Computed values

crystal & system & functional & lowest Sn–O(carboxyl) Wiberg bond index & highest Sn–O(carboxyl) Wiberg bond order & smallest Sn–O(water) Wiberg bond index (WBI) & max. WBI(Sn–OH2) \\
\hline
water-solvated [Sn(C3H2O4)(H2O)2] complex & distorted seesaw, singlet, ligand bound by 2 carboxyl O; ligand, in any protonation state: malonate & ωB97M-V/SMD//B3LYP-D4 with no outer waters & 0.43 & 0.47 & 0.15 & 0.31 \\